First-principles data

| formula | symmetry | functional | remark | result |
|---|---|---|---|---|
| ScPdSn | F-43m | rev-vdW-DF2 | - | formation energy from the elements -0.82 eV/atom |
| In3Ga2As5 | R3m | HISS | - | calculated minimum direct energy gap 0.678 eV |
| NiCuIn | Amm2 | r2SCAN | - | cell volume per atom 16.0 Å3/atom |
| CsYTe2 | R3m | revTPSS | doubtful: it includes the strain energy of another functional's geometry | formation energy from the elements -1.48 eV/atom |